Simulation summary

compound	space group	functional	calculated VBM–CBM gap [eV]
hexagonal Pt₃Au	P6̄m2, #187	PBEsol	0.00